Computed values

At the r2SCAN on r2SCAN+rVV10 geometries level, a C atom (bonded to 3 H and Si; one of 3 alike) of intact adsorbed SiMe3Cl on clean Rh(111) surface (coverage 1.01 per nm²) (remark: at best metastable, as a reacted form is lower; the hole is probably overscreened in this small cell) shows a final-state Bader charge of C, including the core-hole charge of -1.46 e and a gain in QTAIM electron population of the adsorbate due to the core hole (exaggerates the charge transfer) of 0.35.

According to r2SCAN meta-GGA, a substitutional sulfur impurity at the silicon site (SSi) in 4H-silicon carbide (4H polytype, charge -2, on the Si site with 4 C at 1.88 to 1.89 Å) has an average Bader charge of 2 C atoms 1.9 Å from the defect center of -2.15 e, a net Bader charge of one carbon atom located 2.3 Å from the centre of the defect of -2.48 e, a net Bader charge of one silicon atom located 2.6 Å from the centre of the defect of 2.74 e, an average Bader charge of 2 Si atoms 2.7 Å from the defect center of 2.75 e, a net Bader charge of one carbon atom located 2.7 Å from the centre of the defect of -2.60 e and an average Bader charge of 4 Si atoms 3.1 Å from the defect center of 2.73 e.